Calculated properties

With ωB97M-V/SMD//B3LYP-D4, we obtain for the aqueous oxidation of the Si-Si bond of SiH(OH)-Si on an edge of a ten-atom cage cut from silicon and capped with H, as on a (100) face (a cluster model of silicon) by HO2⁻ (3 further explicit waters, etchant at 1 mol/L, multistep oxidation) (remark: this method missed its lab check) a ΔE‡_elec(gas) contribution to ΔG‡ (25 °C) of 23.7 kJ mol⁻¹, a continuum solvation contribution to the Gibbs energy of activation at 25 °C of 12.6 kJ mol⁻¹, a ΔZPVE term in ΔG‡ (25 °C) of -2.0 kJ mol⁻¹, a thermal enthalpy term in the activation free energy at 25 °C of -2.6 kJ mol⁻¹ and an entropic component of the activation free energy (−TΔS, 25 °C) of 6.6 kJ mol⁻¹.
With HSE06 on r2SCAN geometries, we obtain for a Ga atom (bonded to 4 O at 1.81 to 1.91 Å) (the highest in coupling of 3 such) in low-density a-InGaZnO₄ model with ρ = 4.75 g·cm⁻³ (melt-quench model no. 6, without defects) (remark: such values missed their lab check; a learned potential made the glass) a gallium-71 quadrupolar coupling C_Q of 18.5 MHz.
Calculations on the gas-phase dissociative ionization e⁻ + AsH2Et → AsHEt + H⁺ + 2 e⁻ with B2GP-PLYP-D3(BJ)//ωB97X-D3(BJ) (remark: not checked against measurements) yield a thermochemical onset at 0 K of 16.60 eV.
With r2SCAN+rVV10, we obtain for an S vacancy near the interface of amorphous HfO₂ on one-layer WS₂ (monolayer WS₂ side of interface 1, 1.5 Å in, site with 3 W neighbours) (remark: one site in one model; shallow levels aren't counted) a most stable charge state for EF at the valence band maximum of monolayer WS₂ of 0.00 e and a net charge of the most stable defect state when the Fermi level is aligned with the CBM of the WS₂ monolayer of -1 e.
With RPBE on r2SCAN+rVV10 geometries, we obtain for single Zr atom on Se-deficient freestanding monolayer 1T-PtSe₂, one Se atom removed from the top surface (remark: the same calculation in r2SCAN+rVV10 missed its lab check; may not be converged) a transition-state energy for penetration relative to the free atom of -3.60 eV and an ETS for penetration vs. adatom on the pristine sheet of -0.31 eV.
With HSE06 on r2SCAN+rVV10 geometries, we obtain for monoclinic (P21/c) Hf0.5Zr0.5O2 with La on 12.5% of the cation sites, Si on 6.25% of the cation sites and compensating vacancies on 3.12% of the O sites (stress-free, one quasi-random Hf13Zr13La4Si2O62 cell) (remark: not checked against measurements) a theoretical energy band gap (counting any defect levels) of 5.4 eV.
With rev-vdW-DF2, we obtain for an adsorbed H atom on NiAl(110) with mixed Al–Ni termination (H coverage 1.4 atoms/nm², lowest-energy site) a H local vibrational mode (LVM) frequency, lowest of three, host frozen of 430 cm^-1, a wavenumber ν̃ of the second highest of three localised hydrogen vibrations in a static lattice of 1018 cm^-1 and a highest of three vibrational eigenfrequencies with only the H atom free to move of 1078 cm^-1.
Calculations on a carbon atom occupying an oxygen lattice site (C_O) in baddeleyite-type hafnium oxide (ground-state configuration in each charge state) with DD-r2SCAN (remark: not checked against measurements) yield a defect relaxation volume in charge state +3 at EF = E_VBM of -2.9 Å^3 and a defect relaxation volume in charge state +3 at EF = E_CBM of 0.8 Å^3.